First-principles data

| crystal | system | method | remark | energy of the crystal that it was cut from relative to the bulk wurtzite (P63mc) phase [meV per cation] |
|---|---|---|---|---|
| a free-standing (100) film of 2 cation layers cut from body-centred tetragonal (P42/mnm) AlN | indexed on a 5.3 × 5.3 × 3.1 Å cell, bare | PBEsol on r²SCAN+rVV10 geometries | not checked against measurements | 76.8 |